crystal  case  functional  remark  thermochemical threshold energy at 0 K [eV]
H atom loss on electron ionization of gaseous (CF3)2CHOH leaving a rearranged CF3CH(O)CF3⁺ cation and 2 free electrons  parent molecule: hexafluoroisopropanol  r2SCAN-D4//ωB97X-D3(BJ)  -  12.62
gas-phase dissociative ionization e⁻ + Rh(MeCp)(CO)2 → Rh(MeCp)(CO)⁺ + CO + 2 e⁻  -  PBE0-D3(BJ)//ωB97X-D3(BJ)  not checked against measurements  9.00
dissociative electron ionisation of an isolated HCl molecule into Cl⁺, neutral H and 2 outgoing electrons  -  CCSD(T)//ωB97X-D3(BJ)  not checked against measurements  17.27
gas-phase dissociative electron attachment e⁻ + WO(OMe) → W(OMe)⁻ + O  -  PBE0-D3(BJ)//ωB97X-D3(BJ)  not checked against measurements  6.93